Calculated properties

Crystal	Theory	Reactant Ir-Cl distance to the leaving group [Å]	Total bond order to the leaving ligand (Wiberg-Mayer analysis)	Relaxed force constant of the breaking bond [N/m]	Bader charge of the leaving ligand in the reactant [e]	Bond snapping energy (electronic, unrelaxed fragments) [kJ/mol]
gas-phase reaction IrCl3 → IrCl2 + Cl	PBE0-D3(BJ)	2.174	0.97	315	-0.27	273